1. Y2GeSb (space group Cmcm, no. 63): r2SCAN+rVV10 energy of formation -1.14 eV per atom
2. Nb3Se3S (space group P63/m, no. 176): r²SCAN shear modulus 51.0 GPa, Young's modulus 128 GPa, Poisson ratio 0.25, density 6.21 g/cm³, hydrostatic bulk modulus 83.2 GPa, universal anisotropy index 0.30